Simulation summary

In4AlP4Sb (I-4m2), (100) surface, 4.2 Å film / HSEsol+SOC (remark: doubtful: this k-mesh is coarse for a metal) / IP 4.97 eV
(010)-oriented Pb2SeSn2Te3 surface (C2/m, No. 12), t_film = 4.4 Å / r2SCAN+rVV10 / IP 4.70 eV
(001)-oriented indium vanadate-V surface, t_film = 7.4 Å / N12 / IP 6.37 eV
GaGeSe (R-3m), sheet, 1 layer / rVV10 / IP 5.19 eV
Hf2S7Se3Zr3, Ti_Hf (next to 2 S and 4 Se) in a sheet, 1 out of 4 / vdW-DF-C09 / IP 6.07 eV
Sc2Te3 (R-3), (10-10) surface, 8.1 Å film / SCAN / IP 5.29 eV
(010)-oriented CuK2NbSe4 surface (Fddd, No. 70), t_film = 13.4 Å / HSE / IP 5.19 eV
(100)-oriented AuRbS2Se surface (C2/c, No. 15), t_film = 12.1 Å / LDA (remark: doubtful: the cells may differ in a second way, such as a distortion that only some of them made, so their differences needn't come from the stated change) / IP 5.13 eV
MgBe2Zn2S5 (R3m), (11-20) surface, 7.3 Å film / N12-SX / IP 6.79 eV
(100)-oriented Se3Sn surface (P21/m, No. 11), t_film = 16.8 Å / rev-vdW-DF2 / IP 4.71 eV
(010)-oriented CuLaSrTe3 surface (P21/m, No. 11), t_film = 4.4 Å / WC / IP 5.00 eV
Bi2F8Ni, V_F^0 (next to 1 Ni) in a sheet, 33 atoms per supercell / r²SCAN (remark: doubtful) / IP 5.38 eV
(100)-oriented InNa5S4 surface (P21/m, No. 11), t_film = 13.4 Å / LDA / IP 4.21 eV
(100)-oriented AsCuSe2 surface (Pna21, No. 33), t_film = 11.4 Å / HISS (remark: doubtful: the cell's symmetry or starting geometry may have kept it from a lower structure) / IP 5.30 eV
(001)-oriented indium(III) arsenide surface (P42/mnm, No. 136), t_film = 4.3 Å / HSE / IP 5.78 eV [lab value: InAs (F-43m): ionisation energy 5.3 eV (photoemission threshold)]
(110)-oriented GeO8SrV2 surface (C2/m, No. 12), t_film = 9.2 Å / SCAN+rVV10 / IP 8.52 eV
(100)-oriented dittmarite-type H2KMnO5P surface, t_film = 11.3 Å / r²SCAN (remark: not the ground state) / IP 4.58 eV
(100)-oriented AlGa4PSb4 surface (Imm2, No. 44), t_film = 4.2 Å / r²SCAN / IP 4.95 eV
(0001)-oriented lithium arsenide surface (P63/mmc, No. 194), t_film = 7.8 Å / HSE / IP 3.32 eV
(010)-oriented cotunnite hafnium dioxide surface, t_film = 4.9 Å / r²SCAN / IP 7.79 eV
lithium hafnium chloride, ultrathin sheet / LDA / IP 8.31 eV
SiBiTe3, sheet / optB86b-vdW / IP 5.49 eV
Pt3S4SeTe, Se_S^0 (site 2 of 2) in a sheet, 36 atoms per supercell / GGA-PBEsol (remark: doubtful) / IP 5.38 eV
Hf2Ni2AlSb (I-42d), (100) surface, 10.5 Å film / r2SCAN+rVV10 / IP 4.16 eV
GaInSe3 (C2/m, No. 12), ultrathin sheet, 2-layer / PBEsol+D3(BJ) / IP 6.02 eV
(110)-oriented pyrite-type magnesium peroxide surface, t_film = 6.8 Å / GGA-PBEsol / IP 5.18 eV
(11-20)-oriented In4NP3 surface (P3m1, No. 156), t_film = 6.0 Å / HISS / IP 6.05 eV
(100)-oriented Mg2O8V3 surface (C2/m, No. 12), t_film = 4.9 Å / HSE / IP 4.30 eV
(100)-oriented AlBInP3 surface (Pmn21, No. 31), t_film = 11.1 Å / GGA-PBEsol / IP 5.31 eV
(110)-oriented HgNa2Se2 surface (I4/mmm, No. 139), t_film = 9.0 Å / SCAN / IP 5.31 eV
(11-20)-oriented BiKSTe surface (R3m, No. 160), t_film = 6.4 Å / SG4 / IP 4.21 eV
(010)-oriented Cd2Cs2SnTe4 surface (C2/m, No. 12), t_film = 7.0 Å / HSE / IP 3.33 eV